Within r2SCAN-D4//ωB97X-D3(BJ), gaseous Ru(NH2)2Cl2(CO)2 is found to have an energy of the triplet relative to the singlet of 46.3 kJ/mol.

Within r2SCAN+rVV10, the band of the Si-O stretch of OH bonded to Si (3 modes per cell) at the reacting site before the step O-H* + SiMe3Cl → O-SiMe3* + HCl on a-SiO2 (4.1 OH/nm²) (A_cell = 1.5 nm²) (remark: one small patch, and a learned potential made the glass) is found to have a mean length of the stretching bonds of 1.618 Å, a Cartesian force constant between the bond's two atoms (along the bond) of 28.5 eV/Å² and a share of the named motion in the band of 73 %.

Within PBEsol ΔSCF on r2SCAN+rVV10 geometries, a surface O atom (bonded to H and Hf, and to Zn of the adsorbate; 0.2 Å below the adsorbate-free surface's top heavy atom) beside the adsorbed product of the step O-H* + ZnEt2 → O-ZnEt* + C2H6 on hydroxylated (-111) surface of monoclinic HfO2 (2.3 terminal OH/nm², 2.3 bridging OH/nm², 2.3 H2O/nm²) (at a coverage of 0.76/nm²) (remark: its lab check passed, but had no case like this; the product may have lower forms) is found to have a core-level O 1s binding energy (from the vacuum level of the adsorbate-free surface, calibrated to one measured line) of 536.32 eV and a core-level O 1s binding-energy shift (relative to the substrate's own line) of 1.44 eV.

Os on Al's site in α-Al2O3 (R-3c) (charge 0, spin 1/2, about C3 symmetry, nucleus: Al with 6 O at 1.84 to 2.03 Å, 2.69 Å from the atom with the most spin) was studied in PBEsol on HSE06 geometries, where its quadrupole coupling eQVzz/h of ²⁷Al equals 4.50 MHz and its net spin on the atom (in its Voronoi cell) equals 0.005 electrons.

An O atom (bonded to 2 In and 1 Ga; 3.11 Å from the defect) at interstitial H (charge -1; as a hydroxyl; nearest metals Ga at 2.3 Å, Ga at 2.3 Å, Zn at 2.8 Å, Zn at 3.0 Å and In at 3.0 Å) in In-Ga-Zn oxide (amorphous, 1:2:1 metal atomic ratio) was studied in LAK on r2SCAN geometries (remark: such values missed their lab check; a learned potential made the glass; metals trap two of the electrons, and in HSE06 such forms are almost never as stable as charge +1; includes a lasting rearrangement of the glass), where its quadrupole coupling C_Q of ¹⁷O equals 3.60 MHz.

Within r2SCAN, Sr substituting for Al (SrAl) in wurtzite aluminum nitride (No. 186) (spin-polarized, total moment 3 μB at charge state +2 and 2 μB at charge state +1, not the lowest-energy structure but a metastable one at charge state +1) (remark: the spin is unsure; one charge would lose its carrier to a band; such barriers missed their lab check, and real ones can be far lower) is found to have a classical capture barrier from the configuration-coordinate curves (hole capture at charge +1) of 0.23 eV and a Marcus capture barrier (hole capture at charge +1) of 0.22 eV.

C on O's site next to interstitial Li in β-Ga2O3 (C2/m) (charge +1, on the O site with 3 Ga at 1.84 to 1.94 Å) was studied in r2SCAN, where its Bader charge of Ga (mean over 2 atoms 1.6 Å from the defect's centre) equals 1.66 e, its Bader charge of O (mean over 2 atoms 2.2 Å from the defect's centre) equals -1.34 e, its Bader charge of O (mean over 2 atoms 2.4 Å from the defect's centre) equals -1.32 e, its Bader charge of O (one atom 2.6 Å from the defect's centre) equals -1.15 e, its Bader charge of O (one atom 2.9 Å from the defect's centre) equals -1.35 e and its Bader charge of Ga (mean over 2 atoms 3.0 Å from the defect's centre) equals 1.97 e.

Within r2SCAN, sphalerite-type GaN with P on 4.17% of the anion positions (Ga48P2N46 supercell, cell shape and volume relaxed to zero stress) (remark: the same calculation in HSE06 missed its lab check) is found to have a theoretical band gap (counting any defect levels) of 1.88 eV.

Within RPBE//rev-vdW-DF2, *CoH(PF3)4 → *CoH(PF3)3 + *PF3 on CoSi(100) (Co/Si-terminated, Si precoverage 15.4 nm⁻²) (lateral cell area: 1.56 nm²) (remark: this method puts whole depositions too far uphill; the layer is metastable) is found to have a reaction energy (each species adsorbed separately) of -0.01 eV.

A C–Ti defect pair (CSi–TiSi) in beta-silicon nitride (spin-polarized, total moment 0 μB at charge state -2 and 1 μB at charge state -3, not the lowest-energy structure but a metastable one at charge state -2) was studied in r2SCAN (remark: it has rearranged away from the named sites), where its mass-weighted displacement ΔQ between the charge states (-2/-3) equals 1.10 amu^½ Å and its largest displacement of an atom between the charge states (-2/-3) equals 0.11 Å.

Within PBEsol on HSE06 geometries, a C–vacancy defect pair (CN–VB) in zinc-blende boron nitride (charge -1, spin 1/2, about Cs symmetry, nucleus: N with 3 B at 1.48 to 1.50 Å, 2.76 Å from the atom with the most spin) is found to have an isotropic ¹⁴N hyperfine coupling a of -8.09 MHz, an axial ¹⁴N hyperfine coupling b (A∥ = a + 2b) of -2.55 MHz, a quadrupole coupling eQVzz/h of ¹⁴N of -1.96 MHz and a net spin on the atom (in its Voronoi cell) of -0.041 electrons.

an O vacancy with added 2 H near the interface of SiO2 on the polar faces of 4H-SiC (model 3) (0.8 Å into the amorphous SiO2 from interface 1, the Si face, (0001), of 4H-SiC against SiO2) was studied in HSE06 (remark: one site in one model; this method missed its lab check), where its transition level above valence band of 4H-SiC (+2/0) equals 0.87 eV.

Within HSE06 (partly with r2SCAN force constants) + T-matrix and Boltzmann transport, substitutional K (KSi) in silicon-I (q = 0, 1 unpaired e⁻, off-site K, n_def = 1 × 10²⁰ cm⁻³) (remark: the same calculation in r2SCAN missed its lab check; leaves out scattering by the defect's spin or reorientation; from a small supercell, whose images affect the defect strongly; rough, as an atom is too loosely held to be harmonic) is found to have a lattice thermal conductivity at 300 K (with only the defect's mass change) of 162 W/(m K) and a lattice thermal conductivity at 300 K (with only the defect's force-constant change) of 57.0 W/(m K).

Li substituting for In (LiIn) in monoclinic ordered In0.125Al0.875N (No. 8) (ordered alloy, chemical potentials referenced to the elemental phases) was studied in rev-vdW-DF2 with HSE06 band edges (remark: an unsure finite-size correction; not checked against measurements), where its formation energy with Fermi level in mid gap equals 0.71 eV and its most stable charge with Fermi level in mid gap equals -2 e.

An ordered monolayer of the alcohol C8H18O (R-OH → RO* + ½ H2, R = octyl) on bare RuAl(110) surface (surface density 5.32 molecules per nm², 2 in each cell) was studied in optB88-vdW on rev-vdW-DF2 geometries (remark: this kind of calculation missed its lab check; r2SCAN+rVV10's magnetism here may be an artefact; such changes were mostly too negative; noisy by about 0.05 eV), where its change in work function on coating equals -2.16 eV.

The band of the O-H stretch of OH bonded to Si (3 modes per cell) at the reacting site before the step O-H* + MoO2Cl2 → O-MoO2Cl* + HCl on Si0.5Ge0.5(100), with OH on each dimer's Si and H on its Ge, on alternate sides of the row (1.2 nm² cell) was studied in PBEsol (remark: not checked against measurements; one random arrangement of the alloy), where its infrared intensity (per cell, field normal to the surface) equals 42 km/mol.

A Zn atom (bonded to 3 O and 1 H; to 3 O without the defect; 1.70 Å from the defect) at an O vacancy with one H 2.8 Å away (charge -1; as H on metal; the missing O was bonded to 2 Ga and 1 Zn; the metals nearest to the vacant site are Ga at 1.5 Å, Zn at 1.9 Å, Ga at 2.1 Å, Zn at 3.3 Å and Ga at 3.4 Å) in amorphous Ga-Zn-O with Ga:Zn = 1:1 was studied in r2SCAN (remark: not checked against measurements; a learned potential made the glass; metals trap two of the electrons; without the cell's charged background, about 0.2 eV higher per unit of positive charge; with the core hole its sign may differ), where its initial-state Zn 1s binding-energy shift (relative to its element's mean in the defect-free film) equals 0.44 eV and its initial-state Zn 1s binding-energy shift (relative to the same atom without the defect) equals -0.27 eV.

a 5-atom Al cluster on bare rutile TiO2(110) (lowest form found, unreacted with the surface) was studied in PBEsol (remark: the same calculation in r2SCAN+rVV10 missed its lab check; an atom lies within the surface; the lowest form lies wholly beneath the top layer; depends on the slab's thickness), where its energy per atom relative to the bulk metal equals -0.73 eV, its binding energy per atom against free atoms (positive if bound) equals 4.54 eV and its energy to split into adsorbed clusters of 3 and 2 atoms equals -1.67 eV.

Within r2SCAN+rVV10//rev-vdW-DF2, SiH2I(ads) on Si-terminated t-WSi2(112) (I precoverage = 5.6 nm⁻²) (lateral cell area: 1.24 nm²) (remark: the same calculation in rev-vdW-DF2 missed its lab check on clean surfaces; the surface itself rearranges; the layer rearranges into a higher form than its reference, and a lower one may exist; an adsorbed state may be short-lived; the layer has a lower arrangement that the search missed; may include a further rebuilding of the surface) is found to have a formation energy (against SiH4(g), HI(g) and H2(g)) of -0.79 eV and a change in adsorption energy from the clean surface (positive if weaker) of 1.06 eV.

Within r2SCAN+rVV10, a gain peak (mostly the antisymmetric C-H stretch of CH3 bonded to N) in the infrared difference spectrum (after less before, reacting groups only, field normal to the surface, 20 cm-1 line width) of the step SiMe3(NMe2) → SiMe3* + NMe2* on bare GaAs(110) surface (A_cell = 1.4 nm²) (remark: not checked against measurements; the product may have lower forms) is found to have an infrared intensity gained (per cell, as that of one line of the same height) of 46 km/mol.

Within r2SCAN, an O atom (bonded to 3 Ga; 3.68 Å from the defect) at an O vacancy (charge +2; the missing O was bonded to 3 Ga; nearest metals Ga at 2.0 Å, Ga at 2.2 Å, Ga at 2.3 Å, Ga at 3.2 Å and In at 3.5 Å) in amorphous In-Ga-O with In:Ga = 1:1 (remark: not checked against measurements; a learned potential made the glass; without the cell's charged background, about 0.2 eV higher per unit of positive charge; with the core hole its sign may differ) is found to have an initial-state O 1s binding-energy shift (relative to its element's mean in the defect-free film) of -0.38 eV and an initial-state O 1s binding-energy shift (relative to the same atom without the defect) of -0.13 eV.

Within r2SCAN+rVV10, a surface O atom (bonded to Zn, and to Si of the adsorbate; accepting 2 H bonds from O; 0.1 Å above the adsorbate-free surface's top heavy atom) beside the adsorbed product of the step O-H* + SiH2(NEt2)2 → O-SiH2(NEt2)* + HNEt2 on hydroxylated wurtzite ZnO(10-10) with 3.0 terminal OH, 3.0 bridging OH and 3.0 H2O per nm² (at a coverage of 0.75/nm²) (remark: the product may have lower forms) is found to have a bond length O-Zn of 1.94 Å, a bond length O-Si (to the adsorbate) of 1.64 Å and a shortest hydrogen-bond length from H to its acceptor (accepted from O) of 1.74 Å.

Na substituting for In (NaIn) in rhombohedral indium gallium zinc oxide (No. 160) (modeled as ordered, uncharged defects at 1E20/cm³) was studied in HSE06 (partly with r2SCAN force constants) + T-matrix and Boltzmann transport (remark: the same calculation in r2SCAN missed its lab check; the real, disordered material conducts heat much less well), where its mean phonon-defect scattering rate (0.5 THz) equals 0.12 ns⁻¹, its mean phonon-defect scattering rate (1 THz) equals 2.2 ns⁻¹, its mean phonon-defect scattering rate (1.5 THz) equals 14 ns⁻¹, its mean phonon-defect scattering rate (2 THz) equals 35 ns⁻¹, its mean phonon-defect scattering rate (3 THz) equals 80 ns⁻¹ and its mean phonon-defect scattering rate (4 THz) equals 110 ns⁻¹.

The reaction H(g) + Cl* → HCl(g) (abstraction by a radical) at a surface C atom on diamond(001)-2×1, otherwise covered with H (H bonded to a neighbouring C, A = 1.01 nm² per cell) was studied in r2SCAN+rVV10, where its H-Cl distance at the transition state (a bond that the reaction forms) equals 1.82 Å, its C-Cl distance at the transition state (a bond that the reaction breaks) equals 1.92 Å and its lower bound on the transition state's imaginary frequency equals 433 cm-1.